Relaxed structures from a DFT study of interstitial O near the interface of monoclinic ZrO2(001) on amorphous SiO2

They can include metastable forms and reference structures, such as a clean host or a free molecule. Learned potentials proposed many of the starting structures, and made any amorphous part.

A periodic cell (O179Si39Zr50), relaxed in r2SCAN:
268
Lattice="11.5549 0 0 0.1303 11.6515 0 0 0 26.6745" pbc="T T T"
O 0.564 4.119 0.049
O 10.617 1.853 0.096
O 2.909 8.706 0.096
O 8.032 8.91 0.11
O 3.5 11.414 0.067
O 1.191 6.803 0.2
O 6.222 4.194 0.307
O 7.516 0.302 0.527
O 2.801 2.292 0.487
O 9.758 5.345 0.542
O 0.607 9.384 0.495
Zr 5.758 11.491 0.653
O 5.479 7.063 0.818
Zr 3.544 6.816 1.002
Zr 10.102 9.077 0.988
Zr 0.81 2.246 1.242
Zr 7.841 4.52 1.234
Zr 9.194 0.778 1.367
Zr 4.777 3.207 1.379
Zr 0.149 5.624 1.589
Zr 2.449 10.179 1.555
Zr 6.884 8.048 1.679
O 1.227 0.318 1.791
O 8.403 2.712 1.813
O 3.66 4.91 1.766
O 5.941 9.819 1.905
O 10.746 7.416 2.03
O 5.507 1.454 2.348
O 10.221 10.781 2.407
O 7.813 6.212 2.47
O 0.92 3.809 2.559
O 3.336 8.438 2.593
O 8.705 8.746 2.748
O 10.916 1.746 2.765
O 6.364 4.023 2.843
O 1.75 6.322 2.813
O 3.906 11.041 2.798
O 8.14 0.518 3.179
O 3.544 2.857 3.227
O 10.409 5.142 3.239
O 1.256 9.807 3.274
O 5.974 7.658 3.547
Zr 0.221 0 3.685
Zr 7.21 2.285 3.699
Zr 2.65 4.642 3.731
Zr 9.582 7.011 3.743
Zr 4.9 9.427 3.781
Zr 4 1.063 4.027
Zr 1.799 8.002 4.149
Zr 8.748 10.39 4.105
Zr 10.948 3.375 4.179
Zr 6.378 5.714 4.186
O 1.961 0.763 4.448
O 4.366 5.413 4.499
O 6.732 10.176 4.496
O 8.938 2.994 4.562
O 11.343 7.587 4.602
O 5.857 1.341 5.04
O 1.311 3.662 5.131
O 8.273 5.941 5.138
O 10.619 10.66 5.073
O 3.677 8.306 5.194
O 11.272 1.48 5.394
O 6.673 3.786 5.426
O 2.093 6.115 5.45
O 9.05 8.364 5.389
O 4.425 10.791 5.394
O 8.213 0.344 5.731
O 3.612 2.087 5.924
O 1.369 9.064 5.94
O 10.575 4.454 5.973
O 6.003 6.583 6.101
Zr 1.626 1.741 6.339
O 8.453 10.663 6.347
Zr 8.553 4.076 6.403
Zr 3.959 6.391 6.429
Zr 10.932 8.681 6.385
Zr 6.302 11.035 6.369
Zr 5.359 2.763 6.74
Zr 10.062 0.447 6.819
Zr 0.772 5.101 6.822
Zr 7.745 7.38 6.816
Zr 3.127 9.715 6.784
O 6.628 9.093 7.101
O 2.185 11.535 7.107
O 4.402 4.555 7.192
O 9.165 2.336 7.287
O 11.424 6.922 7.297
O 6.27 1.049 7.698
O 11.006 10.353 7.711
O 1.641 3.382 7.762
O 8.632 5.698 7.825
O 4.013 8.006 7.825
O 0.121 1.274 8.02
O 4.827 10.608 7.982
O 7.073 3.64 8.052
O 2.467 5.943 8.101
O 9.418 8.263 8.073
O 8.939 0.135 8.603
O 4.289 2.429 8.578
O 2.014 9.355 8.556
O 11.214 4.743 8.678
O 6.718 7.082 8.768
Zr 7.996 1.915 8.988
Zr 3.344 4.229 9.042
Zr 5.703 8.859 9.007
Zr 1.122 11.181 8.97
Zr 10.306 6.577 9.138
Zr 4.742 0.603 9.345
Zr 0.145 2.928 9.442
Zr 9.46 9.922 9.397
Zr 7.152 5.245 9.501
Zr 2.509 7.601 9.514
O 7.45 9.648 9.732
O 2.742 0.222 9.757
O 5.137 4.908 9.942
O 9.725 2.422 10.018
O 0.529 7.152 9.997
O 6.634 0.855 10.321
O 11.338 10.206 10.279
O 2.017 3.196 10.369
O 9.017 5.441 10.491
O 4.439 7.79 10.464
O 0.473 0.987 10.626
O 7.405 3.322 10.616
O 5.184 10.304 10.582
O 2.856 5.631 10.707
O 9.763 7.995 10.792
O 4.346 1.649 11.136
O 2.116 8.945 11.166
O 9.028 11.046 11.2
O 11.331 3.928 11.335
Zr 2.325 1.214 11.621
O 6.746 6.157 11.618
Zr 9.279 3.662 11.7
Zr 4.74 5.96 11.724
Zr 7.109 10.553 11.666
Zr 0.11 8.346 11.785
Zr 10.682 0 11.914
Zr 6.168 2.221 11.868
Zr 3.87 9.548 11.973
Zr 1.56 4.639 12.11
O 7.555 8.815 12.399
O 3.062 11.245 12.446
Zr 8.477 7.091 12.454
O 5.023 3.87 12.596
O 1.479 6.959 12.636
O 11.047 9.932 12.783
O 9.692 1.67 12.936
O 2.554 2.916 12.939
O 7.254 0.69 12.966
O 7.654 3.102 13.148
O 4.015 7.796 13.1
O 0.695 0.646 13.233
O 9.43 4.982 13.203
O 5.51 10.61 13.161
O 10.571 7.128 13.255
O 3.299 5.465 13.366
Si 4.014 3.097 13.634
O 4.773 1.586 13.697
Si 8.283 1.726 13.749
O 0.478 4.85 13.734
Si 2.722 6.958 13.668
Si 10.674 5.648 14.024
Si 5.047 0.038 14.319
O 1.578 9.893 14.333
O 8.175 7.038 14.454
Si 0.836 11.373 14.548
O 3.906 3.547 15.137
O 2.275 7.473 15.145
O 3.949 11.079 15.138
O 10.882 11.127 15.139
O 8.202 1.693 15.374
O 6.136 0.252 15.482
O 10.502 5.45 15.624
Si 1.596 8.872 15.613
O 9.038 9.23 15.658
O 1.542 0.388 15.787
Si 8.333 7.764 15.872
O 11.604 8.746 16.053
Si 10.436 9.89 16.102
Si 6.887 1.392 16.329
Si 2.931 11.186 16.371
O 5.988 2.742 16.539
O 6.872 7.92 16.524
Si 4.598 3.597 16.582
O 2.455 9.667 16.751
O 4.772 5.171 16.89
O 9.17 7.006 17.069
Si 10.378 5.936 17.157
O 3.454 0.305 17.619
O 3.5 2.969 17.579
O 0.213 6.623 17.624
O 10.326 10.472 17.59
O 4.65 7.752 17.727
O 7.214 0.775 17.787
Si 6.154 8.377 17.88
Si 4.249 6.201 18.032
O 6.373 9.969 17.972
O 10.129 4.774 18.304
O 2.669 6.076 18.266
Si 3.086 1.668 18.427
O 1.51 1.641 18.754
Si 7.076 11.169 18.803
Si 1.229 6.465 18.864
Si 10.135 10.725 19.161
O 6.72 7.76 19.285
O 5.043 5.724 19.356
O 8.53 10.8 19.448
O 10.782 0.431 19.56
O 4.001 1.724 19.739
O 1.331 7.847 19.676
Si 10.825 4.45 19.767
O 0.649 5.304 19.834
Si 0.39 1.492 19.921
O 11.187 2.905 20.026
O 10.838 9.522 19.997
O 5.992 11.476 19.964
Si 6.217 6.49 20.15
O 7.462 5.507 20.395
O 1.827 10.259 20.511
Si 0.736 9.047 20.553
Si 4.844 0.799 20.75
O 9.871 4.863 21.012
O 1.189 1.032 21.281
O 3.693 0.016 21.622
O 5.85 1.761 21.558
Si 8.398 5.029 21.624
O 5.554 6.881 21.588
Si 2.216 11.361 21.653
O 5.281 4.257 22.057
O 0.575 8.592 22.104
O 7.796 3.608 22.194
Si 6.284 3.038 22.423
Si 5.104 5.754 22.663
O 8.373 6.191 22.779
O 1.744 10.714 23.087
O 3.607 5.884 23.195
Si 0.779 9.431 23.472
O 6.087 2.511 23.95
O 6.072 5.875 23.957
O 10.9 9.906 24.026
Si 7.478 6.631 24.075
O 7.232 8.205 24.314
O 10.224 0.703 24.394
O 1.725 4.747 24.412
O 11.383 2.989 24.467
O 8.39 10.471 24.545
O 3.559 1.445 24.627
Si 3.244 5.212 24.634
O 1.372 8.483 24.642
O 10.794 5.506 24.813
Si 4.829 2.452 24.945
Si 9.913 10.856 24.859
O 4.157 3.912 24.995
Si 0.353 4.381 25.116
Si 11.215 1.611 25.253
Si 7.383 9.467 25.34
O 8.231 6.055 25.399
O 1.151 1.031 25.694
O 3.484 6.242 25.802
Si 9.788 6.244 25.839
O 6.037 10.241 25.755
Si 2.781 1.084 26.012
O 10.234 7.759 26.059
Si 1.41 8.287 26.243
O 5.263 1.852 26.403
O 10.066 10.85 26.479

A periodic cell (O179Si39Zr50, charge +1, net moment 1 μB), relaxed in r2SCAN:
268
Lattice="11.5549 0 0 0.1303 11.6515 0 0 0 26.6745" pbc="T T T"
O 0.566 4.124 0.041
O 10.606 1.863 0.09
O 2.919 8.716 0.082
O 8.046 8.93 0.109
O 3.492 11.422 0.059
O 1.205 6.811 0.202
O 6.22 4.203 0.3
O 2.81 2.3 0.493
O 9.769 5.353 0.549
O 0.616 9.391 0.483
O 7.516 0.301 0.581
Zr 5.75 11.5 0.654
O 5.518 7.089 0.754
Zr 3.589 6.838 0.964
Zr 10.109 9.087 0.969
Zr 0.812 2.258 1.226
Zr 7.841 4.541 1.218
Zr 9.206 0.795 1.37
Zr 4.775 3.225 1.368
Zr 2.446 10.189 1.537
Zr 0.17 5.635 1.578
Zr 6.901 8.059 1.666
O 1.22 0.324 1.786
O 8.394 2.727 1.815
O 3.683 4.948 1.777
O 5.967 9.833 1.919
O 10.77 7.431 2.031
O 5.518 1.486 2.363
O 10.215 10.796 2.406
O 7.826 6.224 2.473
O 0.938 3.819 2.551
O 3.338 8.454 2.583
O 8.719 8.735 2.741
O 10.92 1.762 2.755
O 6.369 4.061 2.835
O 1.745 6.332 2.834
O 3.921 11.063 2.765
O 8.164 0.547 3.244
O 3.548 2.881 3.221
O 10.43 5.161 3.243
O 1.263 9.819 3.271
O 5.936 7.642 3.499
Zr 0.225 0.006 3.672
Zr 7.223 2.329 3.68
Zr 2.666 4.668 3.73
Zr 9.613 7.031 3.724
Zr 4.902 9.441 3.762
Zr 3.989 1.083 4.005
Zr 1.815 8.018 4.14
Zr 8.758 10.407 4.082
Zr 10.973 3.389 4.162
Zr 6.391 5.747 4.174
O 1.964 0.786 4.434
O 8.956 3.015 4.537
O 4.397 5.408 4.533
O 6.739 10.096 4.533
O 11.355 7.595 4.608
O 5.895 1.333 5.043
O 1.328 3.672 5.126
O 8.316 5.931 5.14
O 10.616 10.639 5.063
O 3.697 8.328 5.194
O 11.271 1.474 5.378
O 6.683 3.796 5.417
O 9.054 8.413 5.434
O 4.406 10.835 5.36
O 2.124 6.127 5.461
O 3.63 2.1 5.916
O 1.393 9.074 5.939
O 8.348 11.567 5.861
O 10.593 4.421 5.987
O 6.05 6.697 6.081
Zr 1.626 1.747 6.336
Zr 6.298 11.232 6.252
Zr 8.573 4.021 6.385
Zr 3.984 6.414 6.428
Zr 10.973 8.662 6.396
Zr 10.012 0.426 6.742
Zr 5.346 2.822 6.758
Zr 0.791 5.097 6.822
Zr 7.884 7.23 6.805
Zr 3.154 9.736 6.783
O 6.806 9.11 7.072
O 2.207 11.544 7.106
O 9.095 2.259 7.219
O 4.448 4.609 7.234
O 11.45 6.907 7.308
O 7.621 10.109 7.59
O 6.237 1.127 7.694
O 10.95 10.346 7.669
O 1.666 3.386 7.756
O 8.68 5.633 7.827
O 4.061 8.027 7.819
O 0.126 1.277 8.001
O 4.906 10.565 7.976
O 7.085 3.647 8.056
O 2.482 5.961 8.11
O 9.443 8.18 8.11
O 2.013 9.347 8.545
O 8.945 0.121 8.592
O 4.264 2.442 8.583
O 11.241 4.729 8.682
O 6.715 7.063 8.72
Zr 7.978 1.891 8.986
Zr 1.095 11.184 8.95
Zr 3.334 4.239 9.066
Zr 5.634 8.804 9.1
Zr 10.323 6.541 9.178
Zr 4.723 0.6 9.33
Zr 0.15 2.909 9.435
Zr 9.419 9.902 9.376
Zr 7.137 5.231 9.517
Zr 2.477 7.603 9.525
O 2.729 0.194 9.751
O 7.433 9.472 9.854
O 9.714 2.432 9.975
O 5.135 4.89 9.972
O 0.538 7.126 10.024
O 11.302 10.192 10.236
O 6.619 0.821 10.304
O 2.014 3.184 10.374
O 9.003 5.41 10.485
O 4.428 7.783 10.465
O 0.461 0.968 10.609
O 7.39 3.293 10.615
O 5.169 10.285 10.61
O 2.859 5.623 10.731
O 9.773 7.944 10.832
O 4.336 1.627 11.126
O 2.103 8.931 11.181
O 8.999 11.029 11.175
O 11.324 3.9 11.338
Zr 2.308 1.202 11.618
O 6.737 6.162 11.622
Zr 9.274 3.638 11.698
Zr 7.095 10.532 11.714
Zr 4.736 5.913 11.768
Zr 0.095 8.314 11.819
Zr 6.157 2.195 11.867
Zr 10.791 11.631 11.89
Zr 3.845 9.544 12.01
Zr 1.545 4.62 12.131
Zr 8.477 7.071 12.49
O 7.572 8.814 12.462
O 3.061 11.247 12.46
O 5.014 3.852 12.605
O 1.472 6.927 12.654
O 11.025 9.919 12.762
O 9.677 1.655 12.913
O 2.549 2.894 12.94
O 7.25 0.673 12.967
O 7.644 3.086 13.142
O 4.007 7.761 13.094
O 0.678 0.621 13.207
O 9.422 4.971 13.194
O 5.501 10.593 13.188
O 10.57 7.111 13.295
O 3.289 5.436 13.396
Si 4.005 3.075 13.648
O 4.772 1.57 13.688
O 0.459 4.819 13.746
Si 2.715 6.933 13.689
Si 8.277 1.715 13.75
Si 10.658 5.62 14.048
Si 5.04 0.032 14.341
O 1.568 9.875 14.32
O 8.171 7.01 14.476
Si 0.824 11.359 14.535
O 3.935 11.078 15.146
O 10.869 11.11 15.117
O 3.895 3.513 15.151
O 2.275 7.469 15.155
O 8.204 1.684 15.371
O 6.132 0.257 15.491
O 10.474 5.407 15.64
Si 1.588 8.868 15.618
O 9.033 9.216 15.651
O 1.526 0.384 15.768
Si 8.335 7.753 15.891
O 11.596 8.74 16.054
Si 10.426 9.884 16.1
Si 6.89 1.397 16.338
Si 2.912 11.194 16.377
O 5.998 2.752 16.534
O 6.873 7.91 16.535
Si 4.603 3.6 16.591
O 2.44 9.673 16.751
O 4.768 5.18 16.87
O 9.183 7.002 17.079
Si 10.378 5.916 17.173
O 3.434 0.319 17.616
O 3.518 2.981 17.604
O 0.229 6.589 17.609
O 10.316 10.478 17.58
O 4.651 7.755 17.734
O 7.214 0.781 17.793
Si 6.154 8.381 17.888
Si 4.258 6.2 18.032
O 6.378 9.973 17.967
O 10.123 4.769 18.329
O 2.683 6.069 18.28
Si 3.083 1.679 18.44
O 1.507 1.664 18.76
Si 7.078 11.17 18.808
Si 1.235 6.452 18.864
Si 10.135 10.729 19.155
O 5.073 5.713 19.339
O 6.726 7.769 19.291
O 8.533 10.804 19.448
O 10.788 0.432 19.55
O 1.321 7.843 19.663
O 3.998 1.715 19.752
Si 10.829 4.448 19.788
O 0.657 5.296 19.839
Si 0.389 1.494 19.927
O 10.839 9.523 19.986
O 5.993 11.472 19.967
O 11.18 2.901 20.052
Si 6.231 6.49 20.148
O 7.48 5.517 20.408
Si 0.733 9.043 20.543
O 1.831 10.249 20.51
Si 4.845 0.79 20.759
O 9.886 4.873 21.037
O 1.191 1.023 21.281
O 3.696 0.005 21.631
O 5.851 1.751 21.571
Si 8.408 5.031 21.637
O 5.555 6.877 21.582
Si 2.218 11.352 21.651
O 5.292 4.253 22.059
O 0.564 8.589 22.096
O 7.805 3.606 22.198
Si 6.294 3.033 22.422
Si 5.108 5.752 22.656
O 8.376 6.186 22.803
O 1.74 10.709 23.088
O 3.607 5.872 23.182
Si 0.776 9.425 23.462
O 6.098 2.517 23.957
O 6.063 5.883 23.962
O 10.901 9.899 24.035
Si 7.472 6.63 24.087
O 7.234 8.208 24.327
O 10.23 0.705 24.386
O 1.726 4.742 24.407
O 11.367 3.001 24.46
O 8.39 10.486 24.547
O 3.564 1.452 24.626
Si 3.246 5.206 24.619
O 1.371 8.474 24.632
O 10.794 5.517 24.813
Si 4.838 2.455 24.942
Si 9.917 10.862 24.853
O 4.158 3.913 25.01
Si 0.35 4.388 25.105
Si 11.209 1.623 25.244
Si 7.387 9.477 25.338
O 8.223 6.059 25.422
O 1.149 1.063 25.704
O 3.483 6.244 25.786
Si 9.787 6.247 25.84
O 6.045 10.255 25.768
Si 2.783 1.098 26.006
O 10.236 7.761 26.065
Si 1.419 8.291 26.23
O 5.268 1.853 26.406
O 10.068 10.865 26.478

A periodic cell (O179Si39Zr50, charge +1, net moment 1 μB), relaxed in r2SCAN:
268
Lattice="11.5549 0 0 0.1303 11.6515 0 0 0 26.6745" pbc="T T T"
O 0.557 4.119 0.043
O 3.475 11.409 0.043
O 10.598 1.86 0.089
O 2.908 8.703 0.09
O 8.024 8.912 0.116
O 1.191 6.801 0.19
O 6.211 4.189 0.292
O 2.802 2.285 0.492
O 9.761 5.349 0.55
O 0.605 9.383 0.476
O 7.507 0.267 0.629
Zr 5.731 11.49 0.655
O 5.49 7.037 0.848
Zr 3.547 6.814 0.984
Zr 10.098 9.076 0.965
Zr 0.805 2.258 1.222
Zr 7.827 4.539 1.213
Zr 9.206 0.793 1.379
Zr 4.768 3.215 1.368
Zr 2.43 10.187 1.527
Zr 0.157 5.631 1.58
Zr 6.891 8.049 1.687
O 1.206 0.319 1.775
O 8.383 2.723 1.806
O 3.642 4.91 1.753
O 5.91 9.801 1.891
O 10.764 7.427 2.028
O 5.519 1.474 2.369
O 10.225 10.788 2.411
O 7.824 6.217 2.477
O 0.93 3.815 2.553
O 3.333 8.45 2.588
O 8.716 8.736 2.736
O 3.904 11.069 2.745
O 10.916 1.761 2.752
O 6.357 4.058 2.825
O 1.753 6.336 2.812
O 3.56 2.88 3.237
O 8.215 0.567 3.284
O 10.435 5.165 3.251
O 1.267 9.819 3.276
O 5.988 7.68 3.577
Zr 0.234 0.012 3.673
Zr 7.221 2.331 3.678
Zr 2.653 4.657 3.725
Zr 9.599 7.027 3.729
Zr 4.853 9.428 3.744
Zr 3.994 1.07 4.007
Zr 1.798 8.008 4.148
Zr 8.812 10.399 4.078
Zr 10.965 3.383 4.168
Zr 6.382 5.727 4.184
O 1.961 0.795 4.425
O 6.733 10.236 4.368
O 8.948 3.043 4.527
O 4.374 5.443 4.488
O 11.346 7.599 4.608
O 5.907 1.326 5.051
O 1.323 3.662 5.13
O 8.313 5.962 5.142
O 10.647 10.642 5.074
O 3.687 8.315 5.191
O 4.398 10.846 5.33
O 11.259 1.472 5.377
O 6.677 3.779 5.398
O 9.054 8.438 5.417
O 2.105 6.117 5.451
O 3.632 2.07 5.926
O 8.344 11.415 5.925
O 10.586 4.416 5.994
O 1.395 9.062 5.951
O 6.044 6.473 6.148
O 6.327 8.983 6.211
Zr 6.304 11.23 6.25
Zr 1.616 1.742 6.335
Zr 8.559 4.05 6.382
Zr 3.976 6.402 6.429
Zr 10.968 8.668 6.403
Zr 9.99 0.406 6.747
Zr 5.343 2.812 6.752
Zr 0.788 5.092 6.821
Zr 7.829 7.308 6.806
Zr 3.165 9.729 6.78
O 2.207 11.539 7.098
O 9.064 2.243 7.19
O 4.375 4.561 7.194
O 11.444 6.904 7.298
O 7.124 9.364 7.309
O 6.24 1.098 7.689
O 10.965 10.352 7.689
O 1.658 3.377 7.76
O 8.655 5.682 7.803
O 4.074 8.02 7.82
O 0.115 1.273 8.003
O 7.084 3.654 8.042
O 4.917 10.563 7.958
O 2.478 5.964 8.107
O 9.458 8.218 8.103
O 2.035 9.357 8.548
O 8.867 0.061 8.554
O 4.292 2.448 8.594
O 11.232 4.731 8.676
O 6.721 7.116 8.705
Zr 1.108 11.191 8.948
Zr 7.981 1.885 8.973
Zr 3.336 4.24 9.06
Zr 5.666 8.858 9.108
Zr 10.329 6.556 9.16
Zr 4.729 0.605 9.334
Zr 0.154 2.91 9.431
Zr 9.457 9.903 9.413
Zr 7.145 5.256 9.49
Zr 2.5 7.61 9.525
O 2.738 0.213 9.741
O 7.443 9.58 9.794
O 5.14 4.928 9.934
O 9.713 2.419 9.957
O 0.543 7.142 10.011
O 6.625 0.841 10.303
O 11.337 10.206 10.26
O 2.021 3.196 10.371
O 9.011 5.419 10.457
O 4.447 7.804 10.477
O 0.472 0.983 10.616
O 7.392 3.315 10.597
O 5.171 10.308 10.61
O 2.867 5.636 10.723
O 9.777 7.969 10.821
O 4.343 1.634 11.125
O 2.118 8.93 11.183
O 9.027 11.05 11.189
O 11.325 3.905 11.326
Zr 2.322 1.213 11.62
O 6.748 6.176 11.601
Zr 9.275 3.652 11.679
Zr 4.745 5.936 11.75
Zr 7.115 10.548 11.699
Zr 0.109 8.324 11.815
Zr 6.167 2.212 11.859
Zr 10.816 11.646 11.912
Zr 3.86 9.546 12.015
Zr 1.551 4.63 12.123
O 3.058 11.247 12.446
Zr 8.477 7.093 12.49
O 7.577 8.831 12.454
O 5.021 3.869 12.584
O 1.478 6.933 12.652
O 11.042 9.923 12.771
O 9.69 1.672 12.911
O 2.557 2.908 12.937
O 7.259 0.689 12.959
O 7.653 3.1 13.129
O 4.016 7.764 13.101
O 0.694 0.634 13.227
O 9.425 4.982 13.176
O 5.507 10.61 13.178
O 10.572 7.12 13.287
O 3.294 5.44 13.383
Si 4.016 3.098 13.638
O 4.782 1.59 13.683
Si 8.287 1.73 13.742
O 0.459 4.824 13.733
Si 2.721 6.936 13.687
Si 10.659 5.626 14.036
Si 5.049 0.049 14.331
O 1.581 9.882 14.328
O 8.169 7.012 14.473
Si 0.835 11.364 14.549
O 3.919 3.541 15.14
O 3.942 11.104 15.14
O 10.877 11.113 15.122
O 2.28 7.468 15.154
O 8.21 1.701 15.363
O 6.145 0.265 15.482
O 10.475 5.412 15.628
Si 1.603 8.871 15.621
O 9.047 9.21 15.645
O 1.531 0.381 15.79
Si 8.337 7.753 15.889
O 11.613 8.75 16.065
Si 10.434 9.884 16.102
Si 6.9 1.403 16.332
Si 2.928 11.195 16.381
O 6.005 2.755 16.537
O 6.878 7.916 16.537
Si 4.611 3.605 16.588
O 2.469 9.669 16.749
O 4.778 5.181 16.886
O 9.183 6.997 17.076
Si 10.378 5.913 17.164
O 3.448 0.315 17.627
O 3.515 2.975 17.584
O 0.227 6.588 17.603
O 10.309 10.477 17.581
O 4.654 7.758 17.734
O 7.226 0.782 17.785
Si 6.158 8.383 17.89
Si 4.257 6.205 18.037
O 6.382 9.975 17.968
O 10.124 4.764 18.319
O 2.679 6.075 18.272
Si 3.089 1.681 18.437
O 1.513 1.664 18.758
Si 7.082 11.176 18.803
Si 1.232 6.453 18.859
Si 10.134 10.731 19.155
O 6.724 7.771 19.295
O 5.059 5.724 19.355
O 10.791 0.433 19.545
O 8.532 10.81 19.452
O 1.316 7.842 19.661
O 4.002 1.733 19.75
Si 10.827 4.447 19.782
O 0.653 5.298 19.834
Si 0.392 1.495 19.922
O 11.182 2.902 20.048
O 10.836 9.525 19.986
O 5.992 11.483 19.957
Si 6.225 6.495 20.155
O 7.472 5.516 20.409
Si 0.73 9.044 20.541
O 1.83 10.248 20.507
Si 4.845 0.798 20.753
O 9.879 4.87 21.029
O 1.191 1.024 21.278
O 3.695 0.007 21.621
O 5.851 1.75 21.575
Si 8.404 5.029 21.635
O 5.556 6.88 21.593
Si 2.218 11.353 21.646
O 5.286 4.252 22.059
O 0.561 8.592 22.096
O 7.801 3.606 22.2
Si 6.29 3.034 22.425
Si 5.104 5.749 22.66
O 8.373 6.183 22.802
O 1.743 10.709 23.084
O 3.605 5.87 23.19
Si 0.777 9.428 23.46
O 6.092 2.518 23.96
O 6.061 5.871 23.965
O 10.905 9.904 24.04
Si 7.467 6.623 24.086
O 7.223 8.199 24.331
O 10.213 0.705 24.389
O 1.724 4.745 24.418
O 11.362 3 24.458
O 3.557 1.45 24.623
Si 3.246 5.205 24.63
O 1.372 8.473 24.628
O 8.388 10.47 24.552
O 10.787 5.514 24.813
Si 4.832 2.451 24.945
Si 9.912 10.858 24.858
O 4.151 3.908 25.02
Si 0.345 4.386 25.106
Si 11.198 1.622 25.241
Si 7.379 9.468 25.341
O 8.215 6.049 25.423
O 1.138 1.059 25.695
O 3.492 6.246 25.793
Si 9.779 6.241 25.84
O 6.041 10.258 25.763
Si 2.771 1.09 25.998
O 10.221 7.758 26.059
Si 1.412 8.284 26.225
O 5.263 1.839 26.406
O 10.058 10.861 26.483
